Calculated properties

With LDA, we obtain for an YMoN3(110) slab (#11) (slab thickness = 6.0 Å) (remark: doubtful: it includes the strain energy of another functional's geometry) a surface energy of 1.15 J/m².

Calculations on a zinc metatitanate(010) slab (#36) (slab thickness = 20.5 Å) with r2SCAN+rVV10 yield a surface energy of 0.83 J/m².

With r2SCAN, we obtain for a VMoP2(10-10) slab (#164) (slab thickness = 8.1 Å) a surface energy of 1.75 J/m².

Calculations on a Mg3AgCu2(110) slab (#123) (slab thickness = 6.6 Å) with LDA (remark: doubtful: it includes the strain energy of another functional's geometry) yield a surface energy of 1.14 J/m².

Calculations on the (010) surface of Ag2GaS3 (Cc) (12.0 Å film) with PET-OMat-S (machine-learned potential) yield a surface energy of 0.35 J/m².

With PBEsol, we obtain for an Y5CuGa4(101) slab (#123) (slab thickness = 10.2 Å) a surface energy of 1.45 J/m².

Calculations on a Sc4AsS3(100) slab (#139) (slab thickness = 7.8 Å) with PBEsol yield a surface energy of 0.64 J/m².

Calculations on a PuNiC2(010) slab (#38) (slab thickness = 4.5 Å) with HSE06 (remark: doubtful: it includes the strain energy of another functional's geometry) yield a surface energy of 1.92 J/m².

With N12, we obtain for a R-niobia(010) slab (slab thickness = 9.6 Å) (remark: doubtful: it includes the strain energy of another functional's geometry) a surface energy of 0.74 J/m².

With PBEsol, we obtain for a Mg2Pd2In3(100) slab (#12) (slab thickness = 4.6 Å) a surface energy of 1.03 J/m².

With PBEsol, we obtain for the (110) surface of SrCaInN (Cmcm) (10.6 Å film) a surface energy of 0.89 J/m².

With r2SCAN+rVV10, we obtain for a NaGeP(10-10) slab (#186) (slab thickness = 12.5 Å) a surface energy of 1.01 J/m².

Calculations on an Au3Cu(10-10) slab (#194) (slab thickness = 9.7 Å) with r2SCAN yield a surface energy of 0.98 J/m².

Calculations on a Zr3Ta2C5(100) slab (#12) (slab thickness = 18.7 Å) with HSE06 (remark: doubtful: it includes the strain energy of another functional's geometry) yield a surface energy of 4.44 J/m².

With HSE06, we obtain for an InGa2AlO6(100) slab (#15) (slab thickness = 9.3 Å) a surface energy of 1.10 J/m².

Calculations on a TiWO5(010) slab (#8) (slab thickness = 7.6 Å) with PBEsol yield a surface energy of 0.54 J/m².